compound & space group & case & theory & remark & ΔEB(O 1s) relative to the same site in the perfect lattice [eV] & O 1s XPS chemical shift vs. the mean of all oxygen sites in the defect-free crystal [eV] \\
\hline
InGaZnO4 & No. 10 & aluminum substitutional on gallium (AlGa), Ga and Zn ordered in rows, charge 0, atom: O with 1 Al at 1.80 Å, 2 Zn at 1.98 Å and 1 Ga at 2.18 Å, 1.8 Å from the defect & HSE06 ΔSCF on r2SCAN geometries & such values missed their lab check & -0.09 & -0.03 \\